Task: estimate the r2SCAN+rVV10 result for K2Se2 [P-62m].
Answer: shear modulus 10 GPa and Young's modulus 25 GPa

Task: estimate the r2SCAN+rVV10 result for orthorhombic Pd$_{3}$P$_{4}$S$_{2}$ [Pbca, no. 61].
Answer: shear modulus 38 GPa and Young's modulus 98 GPa